Computed values

| crystal | case | functional | remark | result |
|---|---|---|---|---|
| P6/mmm YGa2(11-20) on Pnma SrCaSi(001) | - | r2SCAN+rVV10 with HSE06 band edges | this method failed a lab check: a barrier's change between two metals on one substrate | n-type SBH 0.67 eV; p-type SBH 0.17 eV |
| orthorhombic CuSbS₂(100)/rhombohedral SbI₃(10-11) | - | r2SCAN+rVV10 | - | work of separation W_sep 0.28 J/m^2; minimum atom–atom distance between film and substrate 2.55 Å; interfacial dipole 0.01 eV |
| TiZn/a-ZrO₂ | - | r2SCAN with HSE06 band edges | a learned potential made the glass; doubtful | p-type SBH 4.052 eV |
| interfacial Zn impurity occupying the Al, Ga or In site in the In₀.₅Al₀.₅P-on-In₀.₅Ga₀.₅P(001) heterostructure | incorporated dose: 1.55x10^14 at/cm2 | DFT-HSE06 | - | ΔE_seg (In₀.₅Ga₀.₅P bulk → interface) 0.03 eV; ΔE_seg (In₀.₅Al₀.₅P bulk → interface) -0.15 eV; solute energy within In₀.₅Al₀.₅P referenced to that within In₀.₅Ga₀.₅P 0.18 eV |
| amorphous SiO₂/largely crystalline HfO₂ with a mixed oxide layer of 75% Zr and 25% Pm | - | DFT-r2SCAN | a learned potential made the glass | threshold voltage shift -0.224 V; thickness gain 2.626 Å; excess energy per cation over the crystalline oxide 0.169 eV |
| Ge–Si₀.₆₈₇₅Ge₀.₂₈₁₂₅Sn₀.₀₃₁₂₅ heterointerface grown on Si₀.₂₅Ge₀.₇₅(110) | - | HSE06 with spin–orbit coupling | - | band offset CBM(second layer) − CBM(first layer) -0.224 eV; band offset VBM(first layer) − VBM(second layer) 0.515 eV; calculated energy gap of the first layer 0.646 eV; calculated energy gap of the second layer 0.937 eV |
| rhombohedral AlF₃(01-12)/cubic TaN(100) | - | r2SCAN+rVV10 | this method missed its lab check | cross-plane DC dielectric constant of the film 4.87 |
| NiSi₀.₅Ge₀.₅(010)/Si₀.₅Ge₀.₅(001) interface with interstitial H | incorporated dose: 0.81x10^14 at/cm2 | DFT-r2SCAN | another sort of site lies lower; a nearly equal site gives another shift; the Fermi level reaches a band edge; an idealized interface; this method failed its lab check | electron Schottky barrier height shift, doped minus undoped 0.01 eV |